Computed values

PBEsol+DMFT run on MoPb2S4Se2 (space group P-3m1) finished: largest lasting magnetic moment of any d shell in the paramagnetic regime = 0.454 Bohr magnetons, maximum instantaneous local moment of a d shell = 1.907 Bohr magnetons, quasiparticle mass renormalization = 1.156
PBEsol+DMFT run on tetragonal Pb₂Ru₂Dy (space group I4/mmm) finished: largest lasting magnetic moment of any d shell in the paramagnetic regime = 0.131 Bohr magnetons, maximum instantaneous local moment of a d shell = 1.487 Bohr magnetons, quasiparticle mass renormalization = 1.177
PBEsol+DMFT run on trigonal PtCo₂ (space group P3̄m1) finished: largest lasting magnetic moment of any d shell in the paramagnetic regime = 0.991 Bohr magnetons, maximum instantaneous local moment of a d shell = 1.696 Bohr magnetons, quasiparticle mass renormalization = 2.429
PBEsol+DMFT run on tetragonal Ni₃Fe (space group P4/mmm) (remark: not the ground state) finished: largest lasting magnetic moment of any d shell in the paramagnetic regime = 2.514 Bohr magnetons, maximum instantaneous local moment of a d shell = 2.740 Bohr magnetons
PBEsol+DMFT run on cubic SnIrRuMg (space group F4̄3m) finished: largest lasting magnetic moment of any d shell in the paramagnetic regime = 0.056 Bohr magnetons, maximum instantaneous local moment of a d shell = 1.361 Bohr magnetons, quasiparticle mass renormalization = 1.112
PBEsol+DMFT run on tetragonal NiVZr₂Ge₂ (space group P4̄m2) finished: largest lasting magnetic moment of any d shell in the paramagnetic regime = 0.847 Bohr magnetons, maximum instantaneous local moment of a d shell = 2.068 Bohr magnetons, quasiparticle mass renormalization = 1.513
PBEsol+DMFT run on tetragonal MnPt (space group P4/mmm), +0.75% uniaxial deformation along [100] finished: largest lasting magnetic moment of any d shell in the paramagnetic regime = 3.773 Bohr magnetons, maximum instantaneous local moment of a d shell = 3.902 Bohr magnetons
PBEsol+DMFT run on rhombohedral VAg₃Sc₃Te₈ (space group R3̄m) finished: largest lasting magnetic moment of any d shell in the paramagnetic regime = 2.195 Bohr magnetons, maximum instantaneous local moment of a d shell = 2.600 Bohr magnetons
PBEsol+DMFT run on K2NbCl2Br4 (space group C2/m) finished: largest lasting magnetic moment of any d shell in the paramagnetic regime = 0.935 Bohr magnetons, maximum instantaneous local moment of a d shell = 1.641 Bohr magnetons
PBEsol+DMFT run on cubic PbTi₃ (space group Pm3̄m) finished: largest lasting magnetic moment of any d shell in the paramagnetic regime = 0.429 Bohr magnetons, maximum instantaneous local moment of a d shell = 1.718 Bohr magnetons, quasiparticle mass renormalization = 1.408
PBEsol+DMFT run on tetragonal PtCoTi₄ (space group P4/mmm) finished: largest lasting magnetic moment of any d shell in the paramagnetic regime = 0.348 Bohr magnetons, maximum instantaneous local moment of a d shell = 1.647 Bohr magnetons, quasiparticle mass renormalization = 1.349
PBEsol+DMFT run on Co2Ga2S5 (space group P63/mmc), on the lattice of Fe2Ga2S5 finished: largest lasting magnetic moment of any d shell in the paramagnetic regime = 0.747 Bohr magnetons, maximum instantaneous local moment of a d shell = 1.503 Bohr magnetons, quasiparticle mass renormalization = 2.651